Compound & Symmetry & Case & Theory & Remark & Surface energy σ [J/m2] \\
\hline
(10-12)-oriented ZrNbGa surface & P63/mmc & - & DFT (r2SCAN) & - & 2.09 \\
Zn2Ge3O8 & P4332 & (110) surface & DFT (r2SCAN) & - & 1.24 \\
(321)-oriented In4S surface & I4/m & - & r²SCAN+rVV10 & - & 0.43 \\
(110)-oriented NiPdSi2 surface & P21/m & without spin polarization & DFT (r2SCAN) & - & 1.50 \\
(21-31)-oriented Pd3Se8 surface & R-3 & - & DFT (r2SCAN) & - & 0.37 \\
Sc5Ga2O2 & Imma & (011) surface & DFT (r2SCAN) & - & 1.19 \\
(21-30)-oriented hexagonal YGaO3 surface & P63cm & - & DFT (r2SCAN) & - & 1.02 \\
InAl7As8 & F-43m & (331) surface & DFT (r2SCAN) & may be polar & 1.02 \\
(11-23)-oriented SrSb3O6 surface & R-3 & - & DFT-PBEsol & - & 0.04 \\
Dy3MgIn & Cmcm & (131) surface & DFT (r2SCAN) & - & 1.12 \\
Pd3Te & I-4 & (130) surface & r²SCAN+rVV10 & perhaps lowered by a distortion & 1.09 \\
(40-1)-oriented Cu2ZrTe3 surface & C2/m & - & r²SCAN+rVV10 & - & 0.40 \\
(111)-oriented pyrochlore gadolinium ruthenate surface & - & - & DFT (r2SCAN) & may be polar & 1.24 \\
(110)-oriented Sr2GaNbO6 surface & I4/m & - & DFT (r2SCAN) & - & 1.29 \\
(01-11)-oriented Bi4Te surface & P-3m1 & - & r²SCAN+rVV10 & - & 0.51 \\
(20-21)-oriented YCo3Ga2 surface & P6/mmm & - & DFT (r2SCAN) & - & 1.67 \\
KSH & P21/m & (100) surface & DFT (r2SCAN) & - & 0.20 \\
(101)-oriented Sc2Ni4Ga3 surface & Cmce & without spin polarization & DFT (r2SCAN) & - & 1.54 \\
(112)-oriented BaIn2Al2 surface & I4/mmm & - & DFT (r2SCAN) & - & 0.60 \\
(001)-oriented LiCu2O2 surface & Pnma & - & r²SCAN+rVV10 & - & 0.55 \\
(20-21)-oriented CaMg2Bi2 surface & P-3m1 & - & DFT (r2SCAN) & - & 0.54 \\
(112)-oriented RbAu3Cd5 surface & Cmcm & - & DFT (r2SCAN) & - & 0.55 \\
(0001)-oriented Mg5Rh2 surface & P63/mmc & - & DFT-PBEsol & - & 0.96 \\
(001)-oriented LiZn3Ga surface & Cmcm & - & DFT (r2SCAN) & - & 0.68 \\
(0001)-oriented CdSb2O6 surface & P-31m & - & r²SCAN+rVV10 & - & 0.92 \\
(103)-oriented CaZn2O3 surface & Immm & - & DFT (r2SCAN) & - & 0.88 \\
(11-1)-oriented PbZrO4 surface & P2/c & - & DFT (r2SCAN) & - & 1.06 \\
(112)-oriented HfTiIr surface & Imma & - & DFT (r2SCAN) & - & 2.46 \\
(101)-oriented Cu2GaBS4 surface & I-4 & - & DFT (r2SCAN) & - & 0.49 \\
(113)-oriented YCu2Sb2 surface & P4/nmm & - & r²SCAN+rVV10 & - & 0.54 \\
(112)-oriented Sr2ZnAl7 surface & P4mm & - & DFT (r2SCAN) & - & 0.89 \\
(10-14)-oriented ilmenite magnesium metastannate surface & - & - & r²SCAN+rVV10 & - & 1.50 \\